{"formula": "stannite Cu2HgSnSe4", "sg": "I-42m", "case": "dilute Mn solute", "xc": "r2SCAN meta-GGA", "remark": "it replaces Hg", "ΔH_soln (at solute saturation) [eV]": 0.12, "ΔV [Å³ per solute atom]": -7.8, "impurity magnetic moment [μ_B]": 4.3}
{"formula": "yttrium silver silicide YAg2Si2", "sg": "I4/mmm", "case": "dilute Pd solute", "xc": "r2SCAN meta-GGA", "remark": "it replaces Ag", "ΔH_soln (at solute saturation) [eV]": 0.14, "ΔV [Å³ per solute atom]": -4.2}
{"formula": "half-Heusler CaAuBi", "case": "dilute Co solute", "xc": "r²SCAN+rVV10", "remark": "it replaces Au", "ΔH_soln (at solute saturation) [eV]": 1.19, "ΔV [Å³ per solute atom]": -7.4, "impurity magnetic moment [μ_B]": 1.8}
{"formula": "kagome Fe3Sn2", "case": "dilute As solute", "xc": "r2SCAN meta-GGA", "remark": "it replaces Sn", "ΔH_soln (at solute saturation) [eV]": 0.03, "ΔV [Å³ per solute atom]": -5.4}
{"formula": "SrRuO3", "sg": "Pnma", "case": "dilute Al solute", "xc": "r2SCAN meta-GGA", "remark": "it replaces Ru", "ΔH_soln (at solute saturation) [eV]": 0.08, "ΔV [Å³ per solute atom]": -6.8}
{"formula": "niobium palladium sulfide Nb2PdS6", "sg": "C2/m", "case": "dilute sulfur-site fluorine", "xc": "r²SCAN+rVV10", "ΔH_soln (at solute saturation) [eV]": 0.53, "ΔV [Å³ per solute atom]": -4.0}
{"formula": "WC-type NbN", "sg": "P-6m2", "case": "dilute Ru solute", "xc": "r2SCAN meta-GGA", "remark": "it replaces Nb", "ΔH_soln (at solute saturation) [eV]": 2.19, "ΔV [Å³ per solute atom]": -0.9}
{"formula": "titanium tantalum carbide Ti7TaC8", "sg": "Fm-3m", "case": "dilute Cu solute", "xc": "r2SCAN meta-GGA", "remark": "it replaces C", "ΔH_soln (at solute saturation) [eV]": 2.06, "ΔV [Å³ per solute atom]": 9.0}